Simulation summary

Calculations on a Ru atom (bonded to 4 O, and to 2 O of the surface) of intact adsorbed RuO4 on hydroxylated (-111) surface of monoclinic HfO2 (2.3 terminal OH/nm², 2.3 bridging OH/nm², 2.3 H2O/nm²) (at a coverage of 0.76/nm²) with HSE06 ΔSCF on r2SCAN+rVV10 geometries (remark: not checked against measurements; a bond of the surface opens; less sure, as electrons probably drifted into a level that the hole pulls down; less sure for a transition metal in a compound) yield a XPS chemical shift of Ru 3d5/2 vs. Ru bonded to 4 O in RuO4(g) of -3.20 eV.
With RPBE ΔSCF on r2SCAN+rVV10 geometries, we obtain for a Ru atom (in C10H9Ru; bonded to 10 C, and to Pt of the surface) of the adsorbed product of the step RuCp2 → C10H9Ru* + H* (RuCp2 dissociates at a C-H bond of a ring) on O-covered Pt(111) (0.25 ML, fcc sites, 2×2) (at a coverage of 0.94/nm²) (remark: not checked against measurements; the program warned about the relaxation's electronic state; the product may have lower forms; less sure for a transition metal in a compound) a core-level Ru 3d5/2 binding-energy shift (relative to Ru bonded to 10 C in gaseous RuCp2, after adding the adsorbate-free surface's work function) of 0.40 eV.
Calculations on a surface Ru atom (bonded to 6 Al and 4 Ru, and to Mg of the adsorbate; level with the adsorbate-free surface's top heavy atom; one of 2 alike) beside intact adsorbed MgCp2 on clean RuAl(110) (at a coverage of 1.00/nm²) with PBEsol ΔSCF on r2SCAN+rVV10 geometries (remark: its lab check passed, but had no case like this; partly dissociated, with a bond stretched by over 18%; at best metastable, as a reacted form is lower) yield a Ru 3d5/2 binding energy shift relative to the substrate peak of -0.11 eV.